Simulation summary

PET-OMat-S (machine-learned potential) run on rhombohedral CsSbTe2 (R3m) (remark: without LO-TO splitting) finished: highest optical phonon frequency at Γ = 142 1/cm
MACE-MPA-0 (machine-learned potential) run on tetragonal LiZn2ScSe4 (I-42m) (remark: without LO-TO splitting) finished: highest optical phonon frequency at Γ = 332 1/cm
HSE06 run on monoclinic PbZn3S2Se2 (Pm), fixed HgZn3S2Se2 cell (remark: without LO-TO splitting) finished: highest optical phonon frequency at Γ = 353 1/cm
PBEsol run on CaAl2C2 (P-3m1) (remark: without LO-TO splitting) finished: highest optical phonon frequency at Γ = 596 1/cm